{"formula": "ClF3 on clean Co(0001)", "case": "coverage 1.19 per nm², reacted: split into Cl (on Co) and 3 × F (on Co), 3 Cl-F bonds opened", "xc": "rev-vdW-DF2", "shortest adsorbate–surface Cl–Co distance [Å]": 2.28}